{"formula": "Au17Ag6Ni", "sg": "P-62m", "xc": "r²SCAN", "bulk modulus [GPa]": 137}
{"formula": "Cu2InAlO4", "sg": "P2/c", "xc": "r²SCAN", "bulk modulus [GPa]": 160}
{"formula": "Bi2Ca2O7", "sg": "P3121", "xc": "r²SCAN", "bulk modulus [GPa]": 118}
{"formula": "Zr16Au17In15", "sg": "I-43m", "xc": "r²SCAN", "bulk modulus [GPa]": 119}
{"formula": "Ca2AsI", "sg": "R-3m", "xc": "r²SCAN+rVV10", "bulk modulus [GPa]": 36}
{"formula": "Pb2CaSrO6", "sg": "R3", "xc": "r²SCAN", "bulk modulus [GPa]": 110}
{"formula": "Al2BeCa2Si3", "sg": "P3m1", "xc": "r²SCAN", "bulk modulus [GPa]": 65}
{"formula": "SnPb2Zr4Hf2C4", "sg": "R3m", "xc": "r²SCAN", "bulk modulus [GPa]": 110}
{"formula": "Bi18In5Zr30O", "sg": "P-31m", "xc": "r²SCAN", "bulk modulus [GPa]": 100}
{"formula": "ordered Ta2Se0.5S0.5", "sg": "P4mm", "xc": "r²SCAN+D4", "bulk modulus [GPa]": 83}
{"formula": "Hf2Sc2C3N", "sg": "R-3m", "xc": "r²SCAN", "bulk modulus [GPa]": 210}
{"formula": "Ni6YSi6", "sg": "P4/nbm", "xc": "r²SCAN", "bulk modulus [GPa]": 164}
{"formula": "Nb12TaRbO33", "sg": "Pmmm", "xc": "r²SCAN", "bulk modulus [GPa]": 71}
{"formula": "Sn2Ca3As2Se2", "sg": "P-3m1", "xc": "r²SCAN+rVV10", "bulk modulus [GPa]": 51}
{"formula": "Sr3Te2Br2", "sg": "I213", "xc": "r²SCAN+rVV10", "bulk modulus [GPa]": 20}
{"formula": "Mo2ThO8", "sg": "P212121", "xc": "r²SCAN", "bulk modulus [GPa]": 41}